compound; symmetry; case; functional; remark; result; measured
triclinic ordered Hf0.5Zr0.5Se3; P-1; -; r2SCAN+D3(BJ); -; formation energy per atom -1.2 eV per atom; -
cubic PuRu; Pm-3m; -; MGGAC; doubtful; total magnetic moment per atom 2.1 μ_B/atom; -
Ag2Sn; -; (100) film, roughly 7 Å in thickness, outermost Sn sites occupied by Bi; PBEsol; doubtful; density of states within about 0.2 eV of the Fermi energy 0.287 states/eV per atom; -
FrNbF6; R-3; -; r²SCAN; without LO-TO splitting; highest Γ-point phonon frequency 664 cm^-1; -
YAgSn; -; (10-10) film, about 8 Å thick, with Au for the outermost Ag; SOGGA; -; density of states within about 0.2 eV of the Fermi energy 0.627 states/eV per atom; -
Y8GeSe3S3; R-3m; neutral Y vacancy (5-fold site), 30-atom cell, from the pure elements; r2SCAN+D3(BJ)-ATM+SOC; doubtful: it includes the strain energy of another functional's geometry; formation energy E_f 2.5 eV; -
cubic Sr6ZrO8; Fm-3m; P_O (6-fold site), 6.25% P-doped; PBEsol; -; "total spin magnetic moment of the cell 1 μB; largest single-site spin moment (m_max) 0.256 μB"; -
hexagonal Ti6SnGePt; P-6; -; PET-OMat-S (machine-learned potential); -; bulk modulus B0 125 GPa; -
rhombohedral SrGe2P2; R-3m; S_P, substituted fraction x = 1/14; rVV10; -; density of states within about 0.4 eV of the Fermi energy 0.190 states/eV per atom; -
1T-PdSe2; P-3m1; -; HSE06; -; density of states within about 0.4 eV of the Fermi energy 0.297 states/eV per atom; -
CaPb; P4/mmm; -; r2SCAN+SOC; -; density of states within about 0.2 eV of the Fermi energy 0.320 states/eV per atom; -
monoclinic Tl2HfCl4I2; C2/m; -; vdW-DF-C09; -; highest phonon frequency at q = 0 for the cell used in the calculation 320.5 cm^-1; -
tetragonal Ti5Ru4Al; P4/mmm; neutral H_i, 40-atom simulation cell, with respect to the elemental phases; r²SCAN; -; formation energy E_f 0.4 eV; -
tetragonal ordered PbS0.6Se0.4(110) surface; I4/mmm; slab thickness = 9.0 Å; PBEsol; -; IP 4.4 eV; -
Pd9Cu2Bi; P4/mmm; Au substituting for Pd (site 2 of 4), 1 in 18; r2SCAN+rVV10; -; density of states within about 0.4 eV of the Fermi energy 0.756 states/eV per atom; -
rhombohedral BaPt3(11-20) surface; R-3m; slab thickness = 9.1 Å; HSE06; -; WF 3.6 eV; -
CuP4; P21/c; (010) surface, 7.3 Å film; r²SCAN; -; computed band gap 0.0 eV; -
Fe3PtNi3; I4mm; (100) surface, 5.1 Å film; r²SCAN; doubtful: the cells may differ in a second way, such as a distortion that only some of them made, so their differences needn't come from the stated change; γ_surf 2.2 J m-2; -
MgPbSnSe3; P3m1; (11-20) surface, 4.1 Å film; LDA; -; conduction band minimum below the vacuum level 3.6 eV; -
trigonal RhCu2Al3; P-3m1; -; SCAN+rVV10; -; density of states within about 0.4 eV of the Fermi energy 0.243 states/eV per atom; -
Ti8TaW27; P3m1; -; vdW-DF-cx; -; density of states within about 0.4 eV of the Fermi energy 0.746 states/eV per atom; -
layered perovskite Sr2TiO4(001) surface; -; slab thickness = 12.5 Å; PBEsol; -; computed direct band gap 2.099 eV; -
Cu3Zn; P63/mmc; Ni substituting for Zn, 1 in 6; PBEsol; -; substitution energy E_sub 0.4 eV; -
wurtzite MgTe; P63mc; Cr_Mg, substituted fraction x = 1/18; r²SCAN; doubtful; computed widest band gap in the vicinity of the Fermi level 1.843 eV; undoped MgTe (β, wurtzite, P63mc): band gap 3.49 eV (direct)